DFT results

rev-vdW-DF2 run on I2 adsorbed on Si-terminated MnP-type RhSi(011) (axes b < a < c) precovered with 8.8 Cl per nm², simulation cell of 1.58 nm² in the surface plane finished: shortest bond from adsorbate I to surface Rh = 2.72 Å, I-I bond length within the adsorbate = 2.92 Å